DFT results

GeSnSTe (No. 123), pressurized to 2 GPa / MACE-MPA-0 (machine-learned potential) / atomic volume 25.6 Å³ per atom